| formula | space group | case | functional | remark | work function [eV] |
|---|---|---|---|---|---|
| UFe₂Si₂ | I4/mmm | (1 0 0) slab, 3.9 Å film | DFT (LDA) | - | 4.56 |
| VCo₈ | I4/mmm | (1 1 0) slab, 20.9 Å film | DFT-r2SCAN | doubtful | 4.28 |
| NbW₂ | P-3m1 | (0001) slab, 11.0 Å film | r²SCAN+SOC | - | 3.45 |
| LaAuZn₂Ge | I4mm | (1 0 0) slab, 8.5 Å film | AM05 | - | 3.05 |
| NbW₄S₅Se₅ | - | substitutional As on the Se site (site 1 of 5) in a sheet, 1 in 10 | DFT-r2SCAN | doubtful | 5.64 |
| ZrIn₂Al | I4/mmm | (1 0 0) slab, 10.3 Å film | SCAN+rVV10 | - | 4.33 |
| Sr₂PdAg | P4/mmm | (1 1 0) slab, 7.9 Å film | DFT-r2SCAN | - | 2.64 |
| SrNi₂P₂ | I4/mmm | (1 0 0) slab, 15.6 Å film | DFT-r2SCAN | - | 4.01 |
| Cu₄Al | P-3m1 | (10-10) slab, 9.1 Å film | vdW-DF3-opt1 | - | 4.61 |
| BaAuZnGa₂ | I-4m2 | (1 0 0) slab, 4.6 Å film | PBEsol+D3(BJ) | - | 3.36 |
| Fe₂Pt₃ | Fdd2 | (1 0 0) slab, 6.9 Å film | DFT-HSE06 | - | 5.08 |
| chromium diphosphide (CrP₂) | - | film, in (100) orientation,, about 7 Å thick | DFT-r2SCAN | - | 4.69 |
| Sc₃VRu₄ | P4/mmm | (1 1 0) slab, 6.6 Å film | DFT-r2SCAN | - | 4.29 |
| YZr₅N₆ | C2/m | (0 1 0) slab, 9.7 Å film | r²SCAN+SOC | - | 2.62 |
| ordered Hf₀.₅Ti₀.₅B₂ | I-4m2 | (1 0 0) slab, 6.4 Å film | DFT (LDA) | - | 4.79 |
| TiV₂C₂ | R-3m | (11-20) slab, 7.3 Å film | r²SCAN+D3(BJ) | - | 3.58 |
| fluorite-type PtSn₂ | Fm-3m | (1 1 0) slab, 9.1 Å film | DFT (LDA) | doubtful | 4.66 |
| ordered YGa₁.₅Al₁.₅ | R-3m | (10-11) slab, 10.4 Å film | r²SCAN+rVV10 | - | 3.61 |
| CoNi₂Zn | R-3m | (11-20) slab, 7.5 Å film | DFT-HSE06 | doubtful: the run may have ended in a false, metastable or unconverged electronic or spin state | 4.13 |
| Ba2Zn2Al | C2/m | (010) surface, 9.9 Å film | DFT-r2SCAN | - | 2.49 |
| Ir3Zn | I4/mmm | (100) surface, 3.8 Å film | r²SCAN+D3(BJ) | - | 5.02 |
| ordered Ga₀.₄Al₀.₆ | R-3m | (10-11) slab, 5.0 Å film | DFT-HSE06 | - | 3.93 |
| Ti4TaFe5 | P4/mmm | (110) surface, 6.2 Å film | DFT-PBEsol | - | 4.58 |
| Fe₂Co₃ | R-3m | (10-11) slab, 8.5 Å film | DFT (LDA) | not the ground state | 4.47 |
| PbSn₄SeTe₄ | I4/mmm | (1 0 0) slab, 6.6 Å film | DFT-r2SCAN | - | 4.34 |
| Mg₈PdAu₂ | Immm | (0 0 1) slab, 6.2 Å film | r²SCAN+SOC | - | 3.86 |
| ZrZn₃ | P6₃/mmc | (0001) slab, 4.3 Å film | DFT-PBEsol | - | 4.39 |
| Hf₂RuAu₆ | C2/m | (0 0 1) slab, 12.4 Å film | DFT-HSE06 | - | 4.50 |
| ordered PdIn₀.₇₅Al₀.₂₅ | P4/mmm | (1 1 0) slab, 4.4 Å film | HSE12 | - | 4.54 |
| ScRhCoIn | F-43m | (1 1 0) slab, 8.8 Å film | DFT-HSE06 | - | 4.06 |
| Hf₂MoPd | P4/mmm | (1 1 0) slab, 7.0 Å film | DFT-r2SCAN | - | 4.24 |
| TiZnGa | P-6m2 | (11-20) slab, 12.5 Å film | DFT-PBEsol | - | 4.66 |